Simulation summary

formula & case & functional & remark & result \\
\hline
MoOCl$_3$* → MoOCl$_2$* + Cl* on Mo(110) precovered with 14.3 Al/nm² & in-plane cell area 1.12 nm² & r2SCAN+rVV10//rev-vdW-DF2 & the same calculation in rev-vdW-DF2 missed its lab check on clean surfaces' barriers; it may split as it lands & barrier height from the adsorbed reactant to the transition state 0.01 eV \\
dissociation of adsorbed cyclo[CHCHCHCHCHCHCHCH] into adsorbed cyclo[CCHCHCHCHCHCHCH] and adsorbed H on the Al/Cu-terminated η2-CuAl(001) slab (axis convention b < c < a) & - & RPBE//rev-vdW-DF2 & a much lower path may exist & barrier height from the adsorbed reactant to the transition state 1.85 eV; E$_{TS}$ − E(gas-phase reactant) 0.67 eV \\